Calculations on triclinic Zn2Ge2P2SbAs (P1) (+0.8% (001) biaxial strain) with HSE06 hybrid DFT (remark: without LO-TO splitting) yield a highest optical phonon frequency at Γ of 373 1/cm.
With PET-OMat-S (machine-learned potential), we obtain for Ti2Rh4SiGe (Cmmm) (-0.75% biaxial strain in the (001) plane) a frequency of the lowest Γ-point optical mode (negative values denote imaginary frequencies) of -38.39 1/cm.
Calculations on triclinic Y2W2Se9 (P-1) with DFT (PBEsol) yield a G_VRH of 18.66 GPa, an isotropic Young's modulus in the Voigt–Reuss–Hill (VRH) scheme of 48.03 GPa, a ν (Hill average) of 0.287, a longitudinal acoustic velocity (polycrystalline average) of 3.089 km/s and a vt (polycrystal) of 1.689 km/s.
With r²SCAN-L, we obtain for Ni5Sb (Cmmm) (remark: doubtful: it includes the strain energy of another functional's geometry) a formation energy of -0.03 eV/atom.